Simulation summary

When orthorhombic antipolar ZrO2 (space group No. 61, Pbca) containing strontium on 6.25% of its cation sites and charge-balancing oxygen vacancies on 3.12% of its O sites (clamped to the polar phase's (001) plane at 0% biaxial strain, in its own lowest orientation, one quasi-random Zr30Sr2O62 cell) is calculated with HSE06 on r²SCAN+rVV10 geometries (remark: not checked against measurements), the theoretical band-gap energy (counting any defect levels) is 5.27 eV. We ran HSE06 on r²SCAN+rVV10 geometries on polar orthorhombic (Pca21) Hf0.5Zr0.5O2 with Ca on 3.12% of the cation sites and W on 3.12% of the cation sites (stress-free, one quasi-random Hf15Zr15CaWO64 cell) (remark: not checked against measurements) and found that its theoretical band-gap energy (counting any defect levels) is 3.90 eV. We ran r²SCAN+rVV10 on GaN:Be,Hf (25 and 25 cat%, respectively), layered hexagonal structure with the layers fixed flat (stress-free, one quasi-random Ga24Be12Hf12N48 cell) (remark: the same calculation in HSE06 missed its lab check) and found that its theoretical band-gap energy (counting any defect levels) is 1.46 eV. When wurtzite AlN with Ga on 16.7% of the cation sites and Y on 16.7% of the cation sites (stress-free, one quasi-random Al32Ga8Y8N48 cell, uniform polarization reversal through the layered hexagonal structure) is calculated with HSE06 on r²SCAN+rVV10 geometries, the theoretical band-gap energy (at the transition state) is 3.25 eV. We ran HSE06 on r²SCAN+rVV10 geometries on orthorhombic antipolar HfO2 (space group No. 61, Pbca) containing scandium on 6.25% of its cation sites and charge-balancing oxygen vacancies on 1.56% of its O sites (clamped to the polar phase's (111) plane at -3% biaxial strain, in its own lowest orientation, one quasi-random Hf30Sc2O63 cell) (remark: not checked against measurements) and found that its theoretical band-gap energy (counting any defect levels) is 5.23 eV. We ran DFT-LDA on P21/c Hf0.5Zr0.5O2 with 18.8% of the cations replaced by Ho, charge-balanced by O vacancies at 4.69% site concentration (stress-free, one quasi-random Hf13Zr13Ho6O61 cell) (remark: not checked against measurements; 4f levels left out) and found that its theoretical band-gap energy (counting any defect levels) is 3.60 eV. When layered hexagonal Zn0.67Mg0.33O with its layers held flat and S on 4.17% of the anion sites (stress-free, one quasi-random Zn32Mg16O46S2 cell) is calculated with DFT (PBEsol) (remark: the same calculation in HSE06 missed its lab check), the theoretical band-gap energy (counting any defect levels) is 1.25 eV. We ran rev-vdW-DF2 on a bilayer of α-In2Se3-type Al2Te3 (fourfold side down) in AbBcA CbBaC stacking (sites lettered from the bottom, anions in capitals) (remark: not checked against measurements; rough, as the gap is nearly or fully closed) and found that its theoretical band-gap energy is 0.02 eV.